Simulation summary

With PBE+D3(BJ), we obtain for Zn3SSe2 (P3m1) (+1% uniaxial strain along [1-100], other dimensions held) a harmonic mean of the directional hole effective masses of 0.275 m₀.